First-principles data

We ran r2SCAN meta-GGA on an In atom (bonded to 6 O; to 7 O without the defect; 2.69 Å from the defect) at an O vacancy (charge +2; the missing O was bonded to 2 In and 1 Ga; nearest metals In at 2.0 Å, Ga at 2.1 Å, Ga at 2.5 Å, In at 2.7 Å and Ga at 3.3 Å) in a-InGaZnO4 (cooling rate 3 K/ps) (remark: not checked against measurements; a learned potential made the glass; without the cell's charged background, about 0.2 eV higher per unit of positive charge; with the core hole its sign may differ) and found that its In 1s binding energy shift in the initial-state approximation, relative to the In mean in the pristine film is 0.44 eV and its initial-state chemical shift of the In 1s XPS binding energy from the same atom's defect-free value is -0.04 eV. We ran r2SCAN+rVV10 + transition-state theory with a kT/h prefactor on a regular Si-O bond near the interface of HfSiO4 on Si(001) (0.1 Å into the Si from interface 1, the upper (001) face of Si against HfSiO4, total charge 0, reaction: Si-O + HF → Si-F + H-O) (remark: one path at one site in one model; not checked against measurements) and found that its decadic logarithm of the forward rate constant in 1/s, corrected for zero-point energy, at 125 °C is -8.1 and its decadic logarithm of the forward rate constant in 1/s, corrected for zero-point energy, at 400 °C is 0.7. We ran PBEsol on HSE06 geometries on Y on Hf's site (charge +1; 1.0 Å into the monoclinic HfO2 from the interface; nearest its centre are Y at 0.0 Å, O at 2.1 Å and O at 2.2 Å) in a stack of m-HfO2(001) on a-SiO2 (remark: atoms' shifts narrowly missed their lab check; one small model of the interface) and found that its defect-induced Hf 4f BE shift without final-state effects (one atom 3.6 Å from the defect center, 3rd highest signed value of the 3 site types there) is 0.19 eV, its defect-induced Hf 4f XPS binding energy shift in the initial-state approximation for an atom located 3.6 Å from the center of the defect, ranked 2nd of the 3 types there in descending order of value is 0.31 eV, its defect-induced Hf 4f XPS binding energy shift in the initial-state approximation for the one atom of the highest-valued of 3 types located 3.6 Å from the center of the defect is 0.91 eV and its Hf 4f ΔBE due to the defect (initial state, single atom, r = 3.7 Å from the defect centre) is 0.13 eV. When the Al_Si–Pt_Si pair in diamond cubic Si [Fd-3m, #227] (net spin moment: 0 μB for charge +1, 1 μB for charge 0) is calculated with DD-r2SCAN (remark: the carrier changes its orbital on the way; from an extrapolated curve; such barriers missed their lab check, and real ones can be far lower), the classical hole capture barrier at charge 0 from the configuration coordinate diagram is 0.16 eV.